Ni3Si (Pm-3m, no. 221) was studied in AM05, where its DOS within ~0.4 eV of EF equals 0.646 states/eV per atom.
Within GGA-PBEsol, a slab cut parallel to the (11-20) plane of Pt2Ag (thickness ≈ 12 Å, indexed as {110} in the underlying cubic cell, Au substituted for the outermost Ag) is found to have a DOS within ~0.2 eV of EF of 1.185 states/eV per atom.
He_i^{0} in TlCu2InCl6 (R-3, no. 148) (supercell size: 40 atoms) was studied in GGA-PBEsol, where its calculated largest energy gap near the Fermi level equals 1.200 eV and its calculated energy gap between occupied and unoccupied states equals 1.200 eV.
The (100) facet of In2Ga2S3Se3 (C2, no. 5) (slab thickness = 4.8 Å) was studied in GGA-PBEsol, where its mean nearest-neighbour (NN) spacing equals 2.450 Å, its separation of the film's two opposite outermost atomic planes equals 3.405 Å and its smallest interatomic separation equals 2.316 Å.
The (11-20) facet of MgZnS2 (P3m1, no. 156) (slab thickness = 9.7 Å) was studied in PBEsol+D3, where its ionization potential (IP) equals 6.21 eV.
The (110) surface of Ag2TeS (Cmc21) (4.1 Å film) was studied in GGA-PBEsol, where its ionization potential (IP) equals 5.40 eV.
Within r²SCAN, SrPtCuAl5 (Imm2) is found to have a DOS within ~0.2 eV of EF of 0.255 states/eV per atom.
Zr_Sc in Sc2TiB6 (P-31m, no. 162) (1 of 12 replaced) was studied in r²SCAN, where its lattice parameter a equals 5.377 Å, its unit-cell edge length c equals 3.424 Å, its mean distance between the dopant and its 12 nearest neighbours equals 2.497 Å and its volumetric strain based on volume per atom equals 0.210 %.
Within r2SCAN+rVV10, the (100) facet of BaAu2BiSb (P4/nmm, no. 129) (slab thickness = 9.9 Å) (remark: doubtful: it includes the strain energy of another functional's geometry) is found to have a γ_surf of 0.68 J/m^2.
Within PET-MAD-S 1.6 (machine-learned potential), the (10-10) surface of Y6RuSb2 (P-62m) (14.1 Å film) is found to have a γ_surf of 0.93 J/m^2.
NiAu4Zn3 (P4/mmm, no. 123) was studied in GGA-PBEsol (remark: without LO-TO splitting), where its highest optical phonon frequency at Γ equals 193 cm-1.
Vac_Se^{0} (site 2 of 2) in Cu2HgSnSe3Te (Cm, no. 8) (supercell size: 32 atoms, reference: pure elements) was studied in MACE-MPA-0 (machine-learned potential), where its E_f equals 1.29 eV.
Sn_As in luzonite (Cu3AsS4) (1 of 4 replaced) was studied in PET-MAD-S 1.6 (machine-learned potential), where its energy of substitution equals -1.15 eV.
Within HSE12, Ba2Ag2Se3 (P-1) is found to have a calculated largest energy gap near the Fermi level of 2.333 eV and a calculated energy gap between occupied and unoccupied states of 2.333 eV.
A neutral Pt-on-Ni antisite (site 1 of 4) in MnFePt2Ni4 (Pmm2) (32-atom cell) was studied in GGA-PBEsol, where its DOS within ~0.4 eV of EF equals 0.786 states/eV per atom, its spin polarization P close to the Fermi level equals -14.80 %, its net spin magnetization integrated over the cell equals 38.34 μB and its largest local spin magnetic moment μ_spin equals 3.475 μB.
Within HSE12s, Pt_Pd in HfPd (Cmcm, no. 63) (1 of 12 replaced) is found to have a DOS within ~0.4 eV of EF of 0.499 states/eV per atom.
Pb substituting for Se (site 2 of 3) in HfSe3 (P21/m) (1 in 24) was studied in optB86b-vdW (remark: doubtful: it includes the strain energy of another functional's geometry), where its energy of substitution equals -0.01 eV.
Mo4TeS7 (R3m, no. 160) was studied in r2SCAN+rVV10, where its density ρ equals 5.297 g/cm3, its mean nearest-neighbour (NN) spacing equals 2.431 Å, its lattice parameter a equals 6.426 Å, its unit-cell edge length c equals 19.35 Å, its average distance between S and its 3 nearest neighbours equals 2.408 Å and its average distance between Te and its 3 nearest neighbours equals 2.700 Å.
Zr7TiCo4 (Imma, no. 74) (widely separated impurity pair) was studied in r²SCAN, where its minimum Ti–Ti separation equals 4.567 Å.
Cr substituting for Sn in L12 Ni3Sn (Pm-3m) (1 in 8) was studied in HSE (remark: doubtful: the cells may be in different spin or electronic states, so their differences needn't come from the stated change), where its energy of substitution equals -0.59 eV.
Within DFT-LDA, Sb_Cu in CaCu2O3 (Pmmn, no. 59) (1 of 16 replaced) (remark: doubtful: it includes the strain energy of another functional's geometry) is found to have an energy of substitution of 0.15 eV.
CaAuZn2Ga (Fmm2, no. 42) was studied in r²SCAN, where its lattice parameter a equals 5.956 Å, its lattice parameter b equals 5.969 Å, its unit-cell edge length c equals 10.94 Å, its density ρ equals 7.474 g/cm3, its mean nearest-neighbour (NN) spacing equals 2.661 Å and its average distance between Zn and its 8 nearest neighbours equals 2.778 Å.
Within mTASK, Bi_Se in FrScSe2 (P63/mmc, no. 194) (1 of 16 replaced) (remark: doubtful: the moment doesn't fit the electron count, so bands are partly filled on this k-mesh) is found to have a net spin magnetization integrated over the cell of 0.778 μB and a largest local spin magnetic moment μ_spin of 0.261 μB.
Within HSE, the (11-20) facet of IrCo2AgAl4 (R-3m, no. 166) (slab thickness = 10.4 Å) is found to have a DOS within ~0.2 eV of EF of 0.336 states/eV per atom.
Within PET-MAD-S 1.6 (machine-learned potential), Ta_Ti in B11 TiAg (P4/nmm, no. 129) (1 of 16 replaced) is found to have an energy of substitution of 0.42 eV.
Within HSE, Ag_Rh (next to 2 Rh and 6 Sn) in Rh3Sn4 (R-3m, no. 166) (1 of 12 replaced) is found to have an energy of substitution of 0.97 eV.
Within r²SCAN, Si_Sb in A15 V3Sb (Pm-3n, no. 223) (1 of 8 replaced) is found to have an energy of substitution of -0.86 eV.
Within HSE, Sr_Ac in K2AcBiSe4 (P2/m, no. 10) (1 of 4 replaced) is found to have an energy of substitution of 2.53 eV.
La2Ni (C2/m) was studied in BLYP, where its DOS within ~0.2 eV of EF equals 1.203 states/eV per atom.
Pb_Ag (site 2 of 2) in BeAg2GeO4 (I-4, no. 82) (1 of 8 replaced) was studied in HSE, where its calculated largest energy gap near the Fermi level equals 2.534 eV and its calculated energy gap between occupied and unoccupied states equals 0.000 eV.
Within HSE03, B_i^{0} in B2 CaPd (supercell size: 32 atoms) is found to have a DOS within ~0.4 eV of EF of 0.357 states/eV per atom.
Within r²SCAN, Vac_Ta^{0} (14-fold site) in Ta4Ni3 (Cmmm, no. 65) (supercell size: 28 atoms, chemical potential limit: Ni-rich) is found to have an E_f of 1.83 eV.